Relaxed structures from a DFT study of the aqueous cleavage of the Si-Si bond of Si(SiH3)(OH)2-SiH3 (a cluster model of silicon) by two HF; 3 further explicit waters, its parts already together

They can include metastable forms and fragments. Learned potentials proposed many of the starting structures.

The reactants' complex (2 F, 16 H, 5 O and 3 Si atoms, singlet), relaxed in B3LYP-D4 in a continuum of water:
26
pbc="F F F"
O 1.49 0.093 -0.156
Si 1.163 0.536 1.426
O 2.582 0.779 2.26
Si 0.213 -1.351 2.451
Si -0.133 2.514 1.454
F 0.277 -0.672 -3.652
F -1.976 0.426 -0.466
O 0.631 -1.975 -1.707
O -1.878 -2.296 -0.831
O -0.895 1.375 -2.41
H 1.604 0.789 -0.824
H 3.07 1.608 2.137
H 1.019 -2.564 2.151
H 0.186 -1.145 3.923
H -1.177 -1.571 1.978
H -1.474 2.257 2.037
H 0.547 3.541 2.29
H -0.296 3.064 0.082
H 0.445 -1.294 -2.787
H -1.506 0.826 -1.279
H 0.994 -1.311 -1.069
H -0.28 -2.191 -1.357
H -1.951 -2.755 0.021
H -2.018 -1.348 -0.62
H -0.207 2.002 -2.134
H -0.429 0.664 -2.918
